With r2SCAN+rVV10, we obtain for La5Sb4P [P-3m1] a calculated band gap of 0.00 eV. Calculations on Cu3NbTe4 [P-42m] with r2SCAN+rVV10 yield a calculated band gap of 0.78 eV.